Calculated properties

Formula & Symmetry & Case & Method & Remark & Result \\
\hline
pristine AlN (10-10) facet & - & N atom (in C2H6N; bonded to H and 2 C, and to Al of the surface) of reacted Sn(NMe2)4 (split into C4H12N2Sn (on Al and N), C2H6N (on Al and N) and C2H6N (on Al)), surface coverage 0.59 nm⁻² & PBEsol ΔSCF on r²SCAN+rVV10 geometries & its lab check passed, but had no case like this; other products may be lower & core-level N 1s binding energy (from the vacuum level of the adsorbate-free surface, calibrated to one measured line) 405.36 eV; core-level N 1s binding-energy shift (relative to the substrate's own line) 4.00 eV \\
diamond (C) & - & substitutional iron dopant (Fe_C), charge +1, spin 1/2, about D2d symmetry, nucleus: C with 4 C at 1.53 to 1.54 Å, 3.91 Å from the atom with the most spin, mean of 8 alike & r²SCAN on HSE06 geometries & - & net spin on the atom (in its Voronoi cell) -0.003 electrons \\
monoclinic ZrO2 & P21/c & magnesium-for-zirconium substitution (Mg_Zr), total magnetic moment 1 μB for q = -1 and 0 μB for q = -2 & HISS & one charge is never the lowest (negative U); the host also self-traps holes; from an extrapolated curve; such barriers missed their lab check, and real ones can be far lower & classical capture barrier from the configuration-coordinate curves (hole capture at charge -2) 0.00 eV \\
reaction Co(Me-amd)2* → Co(CH3NC(CH2)NCH3)(Me-amd)* + H* on Si-terminated CoSi2(111) precovered with 8.1 Cl per nm² & - & 1.49 nm² cell, Me-amd: N,N'-dimethylacetamidinate & RPBE//rev-vdW-DF2 & the surface itself rearranges; includes a transfer of charge that depends on the cell, and is probably overstated & activation barrier from the adsorbed reactant 3.23 eV \\
thermal ALD of Ru on Ru(0001) from [RuCl2(CO)3]2, then AlH3(N(CH3)3) & - & doses: 10 Pa for 2 s then 100 Pa for 10 s, with 5 s purges & a mean-field microkinetic model on r²SCAN+rVV10//rev-vdW-DF2 (worse than guessing on published processes) & this model missed its lab check; the model has no sink for the precursor's carbon, so any that stays limits growth; some by-products' volatility is assumed; saturation is unsure, as dense layers rebuild the surface; no growth of Ru, with solid C favoured; that may be false, as this functional puts deposition too far uphill; the co-reactant alone keeps depositing its own metal; a gap in growth may be false, as a full layer can jam in the model & net Ru growth per cycle (200 °C) 0.00 atoms/nm² \\
a C dangling bond (backed by three Si) with Al in place of the C near the interface of SiO2 on the polar faces of 4H-SiC & - & 0.9 Å into the 4H-SiC from interface 2, the C face, (000-1), of 4H-SiC against SiO2 & TASK & one site in one model; its depth differs with its charge; the same calculation in HSE06 missed its lab check & transition level above valence band of 4H-SiC (0/-1) 2.57 eV \\
amorphous oxide of Ga and Zn in the atomic ratio 1:1 & - & Zn atom (neighbours O at 1.91, 1.95 and 2.04 Å; H at 1.60 Å; nearest metal Zn at 2.69 Å; 1.6 Å from the defect) at interstitial H (charge -1; as H on metal; nearest metals Zn at 1.6 Å, Zn at 1.7 Å, Ga at 2.8 Å, Ga at 3.3 Å and Zn at 3.4 Å) & r2SCAN & such values missed their lab check; a learned potential made the glass; usually not the lowest form at this charge; includes a lasting rearrangement of the glass & quadrupole coupling C_Q of ⁶⁷Zn 25.9 MHz; field-gradient asymmetry η 0.10 \\
silicon and cerium co-doped HfO2, monoclinic P21/c polymorph, 6.25% and 6.25% of cation sites respectively & - & zero pressure, one Hf28Si2Ce2O64 SQS & PBEsol & not checked against measurements & energy relative to the polar Pca21 phase -49.6 meV per formula unit \\
elementary step *HCOOH → *CHOH + *O on Rh(111) in the presence of 1.9 adsorbed MeCp per nm² & - & simulation cell of 1.57 nm² in the surface plane & harmonic transition-state theory on rev-vdW-DF2 & this method missed its lab check on clean surfaces' barriers & log10 of the forward rate constant in s⁻¹ (200 °C) 2.5; log10 of the forward rate constant in s⁻¹ (300 °C) 4.2; log10 of the forward rate constant in s⁻¹ (400 °C) 5.4; log10 of the backward rate constant in s⁻¹ (300 °C, per site at unit coverages) 5.3; log10 of the reaction probability per collision from the gas (300 °C, if the layer doesn't block it) -7.0 \\
CO adsorbed on Si-terminated PtSi(011) (axes b < a < c) precovered with 5.1 Cl per nm² & - & 1.58 nm² cell & rev-vdW-DF2 & - & net Bader charge on the adsorbate -0.01 e; work function change on adsorption -0.07 eV; highest harmonic wavenumber of the adsorbate 2070 cm-1 \\
amorphous oxide with a metal composition of In:Ga:Zn = 1:3:6 & - & O atom (bonded to 2 Ga and 1 Zn; 3.13 Å from the defect) at an O vacancy holding one H (charge -1; as H on metal; the missing O was bonded to 1 Ga and 3 Zn; nearest metals Zn at 1.7 Å, Ga at 1.8 Å, Zn at 2.1 Å, Zn at 2.1 Å and Ga at 3.4 Å) & HSE06 on r²SCAN geometries & such values missed their lab check; a learned potential made the glass; it may ionize in a larger cell; metals trap two of the electrons, and in HSE06 such forms are almost never as stable as charge +1 & quadrupole coupling C_Q of ¹⁷O 5.21 MHz \\
free-standing (111) slab of polar orthorhombic (Pca21) HfO2 with 3 cation layers & - & polar axis: c, surface substitution: one O by 2 F, substitutions per face: 4, cell area: 45 Å² & PBEsol on r²SCAN+rVV10 geometries & not checked against measurements; it may have no barrier to the lower form; only metastable & vacuum level at the polarization's positive face minus that at its negative face -0.59 eV \\